Task: estimate the PBEsol+DMFT result for Cu1 F6 K1 Na1 Rb1 [F-43m].
Answer: largest long-lived d-shell local moment in the paramagnetic state 1.799 μB and max. instantaneous d moment 1.845 μB

Q: What does DFT (r2SCAN) give for a (10-10) slab of Cd1 Co2 F6 [P-31m] (17.9 Å thin film) (remark: doubtful: the cells may be in different spin or electronic states, so their differences needn't come from the stated change)?
A: The E_vac − E_VBM is 5.09 eV.